{"formula": "LaNiCu2(11-20)", "sg": "R3m", "case": "thickness t = 4.1 Å", "xc": "r2SCAN+rVV10", "surface energy per unit area [J/m2]": 1.5}
{"formula": "Mo2Rh2Pt5", "sg": "C2/m", "case": "(100) surface, 8.2 Å film", "xc": "r2SCAN+SOC", "remark": "doubtful: it includes the strain energy of another functional's geometry", "surface energy per unit area [J/m2]": 2.3}
{"formula": "BaAu2SnS4", "sg": "I222", "case": "(010) surface, 3.8 Å film", "xc": "MS0", "remark": "doubtful: it includes the strain energy of another functional's geometry", "surface energy per unit area [J/m2]": 0.1}
{"formula": "ScPd2Sn(10-10)", "sg": "P63/mmc", "case": "thickness t = 11.6 Å", "xc": "PET-MAD-S 1.6 (machine-learned potential)", "surface energy per unit area [J/m2]": 1.7}
{"formula": "HfPtGe(001)", "sg": "Pnma", "case": "thickness t = 15.3 Å", "xc": "WC", "remark": "doubtful: it includes the strain energy of another functional's geometry", "surface energy per unit area [J/m2]": 2.4}
{"formula": "TaW2Mo(110)", "sg": "P4mm", "case": "thickness t = 9.0 Å", "xc": "HSE12s", "remark": "doubtful: it includes the strain energy of another functional's geometry", "surface energy per unit area [J/m2]": 3.5}
{"formula": "CaMg3(10-11)", "sg": "P63/mmc", "case": "thickness t = 11.8 Å", "xc": "HISS", "remark": "doubtful: it includes the strain energy of another functional's geometry", "surface energy per unit area [J/m2]": 0.7}
{"formula": "α-CTa2(11-20)", "sg": "P-3m1", "case": "thickness t = 7.7 Å", "xc": "r²SCAN", "surface energy per unit area [J/m2]": 3.7}
{"formula": "HfMoSi", "sg": "P-62m", "case": "(10-10) surface, 18.2 Å film", "xc": "HSE", "remark": "doubtful: it includes the strain energy of another functional's geometry", "surface energy per unit area [J/m2]": 2.5}
{"formula": "LuScO3", "sg": "Pnma", "case": "(100) surface, 5.6 Å film", "xc": "HSE12", "remark": "doubtful: it includes the strain energy of another functional's geometry", "surface energy per unit area [J/m2]": 1.5}
{"formula": "Ca2SnS4", "sg": "Pbam", "case": "(100) surface, 7.0 Å film", "xc": "r²SCAN", "surface energy per unit area [J/m2]": 0.9}
{"formula": "V2Fe3Al(101)", "sg": "P4/mmm", "case": "thickness t = 10.8 Å", "xc": "GGA-PBEsol", "surface energy per unit area [J/m2]": 3.2}
{"formula": "Hg5S3Se2(100)", "sg": "C2", "case": "thickness t = 18.9 Å", "xc": "WC", "remark": "doubtful: it includes the strain energy of another functional's geometry", "surface energy per unit area [J/m2]": 0.4}
{"formula": "FrLuS2(11-20)", "sg": "P63/mmc", "case": "thickness t = 6.0 Å", "xc": "r²SCAN", "surface energy per unit area [J/m2]": 0.6}
{"formula": "Zr4CN", "sg": "I41md", "case": "(110) surface, 5.4 Å film", "xc": "r²SCAN", "surface energy per unit area [J/m2]": 2.3}
{"formula": "Ca2ZrO4(100)", "sg": "Pbam", "case": "thickness t = 8.5 Å", "xc": "SevenNet-l3i5 (machine-learned potential)", "surface energy per unit area [J/m2]": 1.2}
{"formula": "Ca3RhGa3Ge2(10-10)", "sg": "P-62m", "case": "thickness t = 11.9 Å", "xc": "HSE", "remark": "doubtful: it includes the strain energy of another functional's geometry", "surface energy per unit area [J/m2]": 0.9}
{"formula": "Hf6InN", "sg": "R-3", "case": "(11-20) surface, 4.2 Å film", "xc": "r2SCAN+SOC", "remark": "doubtful: it includes the strain energy of another functional's geometry", "surface energy per unit area [J/m2]": 2.1}
{"formula": "Zr2Ni3CuGa2(11-20)", "sg": "P3m1", "case": "thickness t = 10.2 Å", "xc": "SevenNet-0 (machine-learned potential)", "surface energy per unit area [J/m2]": 1.4}
{"formula": "Ni3Au2In2", "sg": "R-3m", "case": "(0001) surface, 13.3 Å film", "xc": "WC", "remark": "doubtful: it includes the strain energy of another functional's geometry", "surface energy per unit area [J/m2]": 1.4}
{"formula": "Li2O", "sg": "Pnma", "case": "(010) surface, 7.7 Å film", "xc": "rigid-ion Morse (force field)", "surface energy per unit area [J/m2]": 1.0}
{"formula": "BaAgSbSe3(010)", "sg": "P21/m", "case": "thickness t = 8.5 Å", "xc": "GGA-PBEsol", "surface energy per unit area [J/m2]": 0.4}
{"formula": "Au2Sn3(10-11)", "sg": "R-3c", "case": "thickness t = 11.7 Å", "xc": "GGA-PBEsol", "surface energy per unit area [J/m2]": 0.5}
{"formula": "CsZnAs", "sg": "P-6m2", "case": "(11-20) surface, 10.6 Å film", "xc": "vdW-DF3-opt1", "remark": "doubtful: it includes the strain energy of another functional's geometry", "surface energy per unit area [J/m2]": 0.4}
{"formula": "ScInSe2(11-20)", "sg": "R-3m", "case": "thickness t = 3.9 Å", "xc": "r²SCAN", "surface energy per unit area [J/m2]": 0.4}
{"formula": "InAl2B2As5(010)", "sg": "Cm", "case": "thickness t = 7.5 Å", "xc": "BEEF-vdW", "remark": "doubtful: it includes the strain energy of another functional's geometry", "surface energy per unit area [J/m2]": 0.6}
{"formula": "Ca6Pd5Ag(010)", "sg": "Cmmm", "case": "thickness t = 14.9 Å", "xc": "r²SCAN", "surface energy per unit area [J/m2]": 0.8}
{"formula": "CaCu4Zn2(101)", "sg": "I4/mmm", "case": "thickness t = 11.7 Å", "xc": "SOGGA", "remark": "doubtful: it includes the strain energy of another functional's geometry", "surface energy per unit area [J/m2]": 1.5}
{"formula": "InSnI3(110)", "sg": "C2/m", "case": "thickness t = 4.3 Å", "xc": "HSE", "surface energy per unit area [J/m2]": 0.1}
{"formula": "Sc3SeS2(001)", "sg": "Immm", "case": "thickness t = 11.1 Å", "xc": "GGA-PBEsol", "surface energy per unit area [J/m2]": 1.3}
{"formula": "MoMnIrSi(110)", "sg": "F-43m", "case": "thickness t = 4.2 Å", "xc": "vdW-DF", "remark": "doubtful: it includes the strain energy of another functional's geometry", "surface energy per unit area [J/m2]": 2.1}
{"formula": "NbVB", "sg": "I4/mmm", "case": "(001) surface, 13.0 Å film", "xc": "r²SCAN", "surface energy per unit area [J/m2]": 3.2}